DFT results

We ran HSE06 on Ba2AgNi3F12 (barium silver nickel fluoride) in C2/m and found that its computed smallest direct gap is 1.94 eV. When RbK2NpS4 in P2/m is calculated with r2SCAN+rVV10, the abs(m_spin) on Np (SOC) is 2.20 Bohr magnetons and the abs(m_spin) on S (SOC) is 0.10 Bohr magnetons.